DFT results

- monoclinic HfO₂ in P2₁/c, Y replacing Hf, charge 0, spin 1/2, about C1 symmetry, nucleus: O with 3 Hf at 2.04 to 2.16 Å, 2.74 Å from the atom with the most spin: DD-PBE0 on HSE06 geometries (remark: a lower, rearranged state exists) ¹⁷O isotropic hyperfine coupling constant -10.5 MHz, oxygen-17 anisotropic hyperfine constant b, defined by A∥ = a + 2b -11.6 MHz, electric quadrupole interaction constant eQV_zz/h of O-17 -1.42 MHz, N↑ − N↓ in the atom's Voronoi cell 0.067 electrons
- Sc₇Cl₁₀ in C2/m: r²SCAN+rVV10//rev-vdW-DF2 (remark: not checked against measurements; has imaginary modes; open d shells are described poorly without a U; counts from a magnetic state of an element, which rev-vdW-DF2 finds nonmagnetic) harmonic-phonon reaction free energy for formation from solid Sc and Cl₂ gas (200 °C, 1 bar) -1.800 eV atom⁻¹, harmonic-phonon reaction free energy for formation from solid Sc and Cl₂ gas (300 °C, 1 bar) -1.753 eV atom⁻¹, harmonic-phonon reaction free energy for formation from solid Sc and Cl₂ gas (400 °C, 1 bar) -1.707 eV atom⁻¹
- parallel bilayer MoSe₂ on the sliding pathway with initial state AbA BcB and final state AbA CaC, stacking listed bottom to top, anions in uppercase: rev-vdW-DF2 (remark: not checked against measurements) lattice constant (fixed at the monolayer value) 3.294 Å, electrostatic potential step change (top − bottom, in vacuum) 109.0 mV, half the magnitude of the change in 2D out-of-plane polarization on switching 0.483 pC/m, monolayer C11^2D 115.6 N/m, monolayer C12^2D 25.0 N/m
- (2×1)-reconstructed Si(100) carrying one Cl on every dimer atom, etch step Cl(g) → Cl (on its neighbour Si), with the surface's Ge-Si (the named bond) parted (the first reaction of Cl• near the Ge-Si dimer bond of (*Si)2(*SiCl)GeCl; Ge in place of the reacting Si atom), periodic surface cell, 1.18 nm² in area: rev-vdW-DF2//r²SCAN+rVV10 (remark: r2SCAN+rVV10 missed its lab check on barriers; another bond may react more easily; its electronic state is in doubt; semilocal DFT tends to lower or remove radicals' barriers; the etchant has already bound at the start; the path was followed in a higher electronic state; the saddle may be that of another motion) activation barrier from an intermediate 0.21 eV